the study of adsorption in HSE06 (starting from r2SCAN+rVV10's structures) predicts that TlTbTe$_{2}$ (0001) (space group #166) has a CO adsorption energy (HSE06) of -0.06 eV.
the study of adsorption in HSE06 (starting from r2SCAN's structures) gives KCd$_{4}$As$_{3}$ (10$\bar{1}$4) (space group #166) a CO adsorption energy (HSE06) of -0.06 eV.